| formula | space group | case | method | remark | E<sub>bind</sub> for the most energetically favourable geometry found (positive if bound) [eV] |
|---|---|---|---|---|---|
| copper | Fm-3m | Ru_Cu-C_i pair, 108 atoms in the defect-free supercell | r2SCAN meta-GGA | not checked against measurements | 1.031 |